First-principles data

crystal; symmetry; case; experimental value; theory; theoretical Eg [eV]
zinc-blende HgSe; -; under 4 GPa; HgSe (F-43m) at ambient pressure: band gap 0.0 eV (zero-gap material); AM05; 0.00
Bi1 Mg3 Sb1; C2/m; -; -; GGA-PBE; 0.00